At the DFT-HSE06 level, substitutional sodium (NaGe) in diamond-cubic germanium [Fd-3m] (remark: this charge state isn't settled) shows a dNN(Na–Ge) at q = -1 of 2.70 Å, a Na off-site displacement, q = -1 of 1.32 Å, a dNN(Na–Ge) at q = -2 of 2.72 Å, a Na off-site displacement, q = -2 of 1.25 Å, a dNN(Na–Ge) at q = -3 of 2.72 Å and a Na off-site displacement, q = -3 of 1.27 Å.